{"compound": "Sr2Pt2In", "space_group": "Immm", "method": "r2SCAN", "strontium electric field gradient (Vzz) [×10²¹ V/m²]": -5.72, "ηQ(Sr)": 0.57, "magnitude of the Sr quadrupole coupling constant [MHz]": 42.2, "position of the highest-frequency peak in the strontium NQR spectrum [MHz]": 6.84, "indium electric field gradient (Vzz) [×10²¹ V/m²]": 16.5, "ηQ(In)": 0.41}